Within r2SCAN+rVV10, SrPb4Se5 [R-3m] is found to have a ΔHf of -1.00 eV per atom.